Calculated properties

| crystal | space group | case | experimental value | functional | remark | result |
|---|---|---|---|---|---|---|
| β-Ga2O3 | C2/m | Sb on Ga's site, on the 4i site with 6 O neighbours at a mean 2.00 Å | - | DD-RSH-CAM | the host's gap may be too wide | (2+/0) level relative to the valence band maximum 4.79 eV; (2+/0) level's depth below the conduction band minimum 0.95 eV |
| ordered Ge<sub>0.25</sub>Si<sub>0.75</sub> | P-4m2, No. 115 | Ir<sub>Ge</sub> center, atomically ordered alloy | - | G0W0@r2SCAN + r2SCAN relaxation energies | spin-orbit coupling matters here, and is left out; less sure for a partly filled d or f shell; a charge may not be stable; not converged with the cell's size; not checked against measurements | acceptor ionization energy (0/1-) 0.89 eV |
| monoclinic HfO<sub>2</sub> | - | C<sub>i</sub> center, total magnetic moment 1 μB for q = -3 and 0 μB for q = -4, metastable configuration at q = -4 | - | DFT (r2SCAN) | one charge is never the lowest (negative U); the same atoms are lower as another defect; this method missed its lab check | (3-/4-) level relative to the valence band maximum 3.73 eV; (3-/4-) level's depth below the conduction band minimum 0.85 eV |
| zinc blende SiC | - | Al<sub>Si</sub> center | SiC (3C, F-43m): defect level above the valence band 257 meV, or 0.257 eV (for Al, acceptor, Si site, photoluminescence), defect level above the valence band 200 meV (for Al, acceptor, approximate value, Hall effect) | HSE06 + a hydrogenic model with r2SCAN's band mass | not checked against measurements | acceptor ionization energy (0/1-) 0.18 eV; (0/1-) level's depth below the conduction band minimum 2.05 eV |
| α-Si<sub>3</sub>N<sub>4</sub> | - | Ir<sub>Si</sub> center, 6c site, 4-fold coordinated by nitrogen, average site–N distance 1.74 Å | - | G0W0@r2SCAN + r2SCAN relaxation energies | spin-orbit coupling matters here, and is left out; less sure for a partly filled d or f shell; a charge may not be stable; the host's gap may be too narrow; not converged with the cell's size; not checked against measurements | (1-/2-) level relative to the valence band maximum 4.55 eV |
| 3R-MoS<sub>2</sub> | R3m, No. 160 | Si<sub>S</sub> center, lattice site of multiplicity 3 and Wyckoff letter a, bonded to 3 Mo, bond lengths averaging 2.40 Å | - | G0W0@r2SCAN + r2SCAN+rVV10 relaxation energies | a lower state may be missing; not converged with the cell's size; not checked against measurements | (1-/2-) level relative to the valence band maximum 1.10 eV |
| substrate-free 1L 2H-WSe<sub>2</sub> with one Mo adatom | - | - | - | r2SCAN+rVV10 + SOC | the same atoms are lower as another defect; such values missed their lab check | (1+/0) level relative to the valence band maximum 0.41 eV; donor ionization energy (1+/0) 1.00 eV; Fermi-level position of the +1/0 charge-state transition, with the vacuum level as zero -4.68 eV |
| Zn_i in amorphous AlN | - | averaged over the lowest-energy site in each cell | - | DD-PBE0 on r2SCAN geometries | not checked against measurements; a learned potential made the glass | (2+/0) level relative to the valence band maximum 2.22 eV |
| α-quartz SiO2 | P3221 | Pt on Si's site, net spin 1 μB at charge -3 and 0 μB at charge -4 | - | DD-r2SCAN | one charge is never the lowest (negative U); an unsure charge correction | (3-/4-) level relative to the valence band maximum 8.96 eV; (3-/4-) level's depth below the conduction band minimum 1.62 eV |
| O_Se substitutional impurity in free-standing monolayer SnSe with a puckered honeycomb lattice | - | - | - | hybrid DFT (HSE06) | an unsure charge correction; such values missed their lab check | (2+/0) level relative to the valence band maximum -0.20 eV; (2+/0) level's depth below the conduction band minimum 1.80 eV; Fermi-level position of the +2/0 charge-state transition, with the vacuum level as zero -4.97 eV |
| O-substitutional S in freestanding ML SnO | - | - | - | dielectric-dependent range-separated hybrid r2SCAN | such values missed their lab check | acceptor ionization energy (0/1-) 3.97 eV; (0/1-) level's depth below the conduction band minimum 1.65 eV; Fermi-level position of the 0/-1 charge-state transition, with the vacuum level as zero -3.08 eV |
| Si | - | W<sub>i</sub> center | - | r2SCAN with HSE06 band edges | a lower state may be missing; spin-orbit coupling matters here, and is left out; less sure for a partly filled d or f shell; a charge may not be stable | (2+/1+) level relative to the valence band maximum 0.03 eV; (2+/1+) level's depth below the conduction band minimum 1.11 eV |
| HfZrO4 | P21 | Ti on Zr's site, an ordered alloy | - | r2SCAN with HSE06 band edges | less sure for a partly filled d or f shell; the carriers may be the host's own; a charge may not be stable; the host's gap may be too narrow; this method missed its lab check | (2+/0) level relative to the valence band maximum 0.82 eV; (2+/0) level's depth below the conduction band minimum 4.89 eV |
| 2H-WS2 | P63/mmc | Sr on W's site | - | G0W0@r2SCAN + r2SCAN+rVV10 relaxation energies | not converged with the cell's size; a lower state may be missing; a doubtful quasiparticle; not checked against measurements | (1-/2-) level relative to the valence band maximum 0.90 eV |
| Al on Sn's site in free-standing monolayer 1T-SnS2 | - | - | - | r2SCAN+rVV10 | such values missed their lab check | (2+/1+) level relative to the valence band maximum -0.29 eV; (2+/1+) level's depth below the conduction band minimum 2.24 eV; Fermi-level position of the +2/+1 charge-state transition, with the vacuum level as zero -7.40 eV; (1+/1-) level relative to the valence band maximum 0.61 eV; (1+/1-) level's depth below the conduction band minimum 1.34 eV; Fermi-level position of the +1/-1 charge-state transition, with the vacuum level as zero -6.50 eV |
| zinc blende Ge<sub>0.5</sub>Si<sub>0.5</sub> | F-43m, No. 216 | La<sub>Si</sub> center | - | DD-RSH-CAM | not converged with the cell's size; less sure for a partly filled d or f shell; a charge may not be stable; this method missed its lab check | (1+/0) level relative to the valence band maximum 0.41 eV; donor ionization energy (1+/0) 0.59 eV; acceptor ionization energy (0/1-) 0.51 eV; (0/1-) level's depth below the conduction band minimum 0.50 eV |
| B on N's site in free-standing monolayer h-BN | - | - | - | dielectric-dependent range-separated hybrid r2SCAN | such values missed their lab check | (1+/0) level relative to the valence band maximum 1.04 eV; Fermi-level position of the +1/0 charge-state transition, with the vacuum level as zero -6.81 eV; acceptor ionization energy (0/1-) 4.92 eV; Fermi-level position of the 0/-1 charge-state transition, with the vacuum level as zero -2.92 eV |
| Al_i in amorphous La<sub>2</sub>Si<sub>2</sub>O<sub>7</sub> | - | averaged over the lowest-energy site in each cell | - | DFT (r2SCAN) | not checked against measurements; a learned potential made the glass | (3+/1+) level relative to the valence band maximum 3.60 eV |
| monoclinic ZrO<sub>2</sub> | - | H<sub>i</sub>-F<sub>i</sub> complex, lowest-energy configuration for each charge state | - | DFT (r2SCAN) | not checked against measurements | (1+/0) level relative to the valence band maximum 0.37 eV; rate of change with pressure of E<sub>T</sub> − E<sub>V</sub> for the (+1/0) level 28 meV/GPa; ∂(E<sub>CBM</sub> − ε(+1/0))/∂P -28 meV/GPa |
| low-density amorphous InGaZnO<sub>4</sub> (5.24 g/cm³) with one O atom replaced by N | - | O site, d(O–Zn) = 1.99, 2.00 Å and d(O–In) = 2.05, 2.16 Å in the pristine structure | - | DFT (r2SCAN) | a learned potential made the glass; not checked against measurements, and a related check on crystals missed; one site in one model | (1+/1-) level relative to the valence band maximum 0.54 eV |
| alpha-GeTe | R3m | Ru on Ge's site | - | DD-RSH-CAM | spin-orbit coupling matters here, and is left out; less sure for a partly filled d or f shell; a charge may not be stable; this method missed its lab check | (0/3-) level relative to the valence band maximum 0.35 eV; (0/3-) level's depth below the conduction band minimum 0.20 eV |
| alpha-AlF3 | R-3c | Ta on Al's site | - | hybrid DFT (HSE06) | spin-orbit coupling matters here, and is left out; less sure for a partly filled d or f shell; the host's gap may be too narrow | (2+/1+) level relative to the valence band maximum 4.74 eV; (2+/1+) level's depth below the conduction band minimum 5.79 eV; (1+/0) level relative to the valence band maximum 6.99 eV; donor ionization energy (1+/0) 3.54 eV; acceptor ionization energy (0/1-) 9.31 eV; (0/1-) level's depth below the conduction band minimum 1.23 eV |
| ceria (CeO<sub>2</sub>) | - | Ru<sub>i</sub> center | - | G0W0@r2SCAN + r2SCAN relaxation energies | a lower state may be missing; less sure for a partly filled d or f shell; r2SCAN misplaces the host's 4f levels; a charge may not be stable; the host's gap may be too narrow; not converged with the cell's size; not checked against measurements | (3+/2+) level relative to the valence band maximum 2.11 eV |
| Pb<sub>2</sub>ZrTiO<sub>6</sub> | R3m, No. 160 | H<sub>O</sub> center, Wyckoff position 9b, coordinated by 1 Ti and 1 Zr at 2.05 Å on average | - | DD-RSH-CAM | this method missed its lab check | (1+/0) level relative to the valence band maximum 3.10 eV; donor ionization energy (1+/0) 1.29 eV |